{"formula": "LaRhNH", "sg": "Pmmm", "xc": "r2SCAN", "net spin moment [μ_B/atom]": 0.00}
{"formula": "Cs3Rb2(SCN)5", "sg": "Cm", "xc": "r2SCAN", "net spin moment [μ_B/atom]": 0.00}
{"formula": "CsTiCl3", "sg": "Imm2", "xc": "r2SCAN+rVV10", "net spin moment [μ_B/atom]": 0.00}
{"formula": "Pb2HgF6", "sg": "I4/mmm", "xc": "r2SCAN+rVV10", "net spin moment [μ_B/atom]": 0.00}
{"formula": "NaCrTiO4", "sg": "P2/m", "xc": "r2SCAN", "net spin moment [μ_B/atom]": 0.00}
{"formula": "Lu2(CN2)3", "sg": "R32", "xc": "PBE", "net spin moment [μ_B/atom]": 0.00}
{"formula": "CsCu3S2", "sg": "P-3m1", "xc": "r2SCAN+rVV10", "net spin moment [μ_B/atom]": 0.00}
{"formula": "NaCl2", "sg": "C2/m", "xc": "r2SCAN", "net spin moment [μ_B/atom]": 0.00}